Task: estimate the HSE06 hybrid DFT result for a (001)-oriented surface of MoTi3C3 (Cmcm) (film 6.4 angstroms in thickness).
Answer: computed band gap 0.00 eV

Q: What does DFT-LDA give for Mg2SiGeP2As2 (C2) (remark: doubtful: it includes the strain energy of another functional's geometry)?
A: The formation energy is -0.32 eV per atom.

Q: What does r2SCAN meta-GGA give for Sc3Pd2PtSn3 (P-6)?
A: The reflectance at 589 nm is 53.72 %, the refractive index at 589 nm is 3.999, the extinction coefficient at 589 nm is 3.094, the refractive index at 193 nm is 1.470 and the extinction coefficient at 193 nm is 2.208.

Q: What does PET-MAD-S 1.6 (machine-learned potential) give for ZnLa2Ca (P4mm)?
A: The bulk modulus is 25 GPa.

Q: What does MS-PBEl give for a Sb substitutional on Ge in In4La3Ge (I4/mcm) (substitution level 1/4)?
A: The density of states within about 0.4 eV of the Fermi level is 0.613 states/eV per atom.

Task: estimate the HSE06 hybrid DFT result for a neutral vacant La site in CoLaC (P42/mmc) (24-atom host supercell, chemical potentials taken from the elemental phases) (remark: doubtful: it includes the strain energy of another functional's geometry).
Answer: formation energy 5.77 eV

Q: What does rev-vdW-DF2 give for the (100) surface of SrRhGa3 (I4mm) (8.7 Å film)?
A: The work function is 3.53 eV.

Q: What does SOGGA11 give for neutral antisite vanadium on the Ru sublattice in GaCoRuV (P4mm) (32-atom host supercell, chemical potentials taken from the elemental phases) (remark: doubtful: it includes the strain energy of another functional's geometry)?
A: The formation energy is 0.27 eV.